{"formula": "interstitial H in amorphous In-Al-Zn oxide (In:Al:Zn = 3:1:2)", "case": "154-atom sample no. 2, Fermi level at the conduction band minimum, against ½H2", "xc": "HSE06 (relaxed in HSE06)", "remark": "a learned potential made the glass; the activation energy is too high, to judge by measurements on In-Ga-Zn oxides", "ΔE_f(min) + ΔE_m(long-range) for charge state +1 [eV]": 0.26}
{"formula": "interstitial H in amorphous InGaZnO4 of low density (5.53 g/cm³)", "case": "168-atom sample no. 5, Fermi level at the conduction band minimum, against ½H2", "xc": "HSE06 (relaxed in HSE06)", "remark": "a learned potential made the glass; the activation energy is too high, to judge by measurements", "ΔE_f(min) + ΔE_m(long-range) for charge state +1 [eV]": 0.24}
{"formula": "interstitial H in amorphous In-Zn oxide (In:Zn = 5:1)", "case": "mean over samples, Fermi level at the conduction band minimum, against ½H2", "xc": "HSE06 (relaxed in HSE06)", "remark": "a learned potential made the glass; the activation energy is too high, to judge by measurements; some of HISS's saddles weren't converged", "ΔE_f(min) + ΔE_m(long-range) for charge state +1 [eV]": -0.35}
{"formula": "interstitial H in amorphous In-Ge oxide (In:Ge = 5:1)", "case": "155-atom sample no. 5, Fermi level at the conduction band minimum, against ½H2", "xc": "HISS", "remark": "a learned potential made the glass; the activation energy is too high, to judge by measurements on In-Ga-Zn oxides", "ΔE_f(min) + ΔE_m(long-range) for charge state +1 [eV]": 0.09}